compound  space group  case  functional  3D migration barrier [eV]
zincblende GaP  F-43m, #216  C interstitial migration, +2 charge state  DFT-HSE06  1.32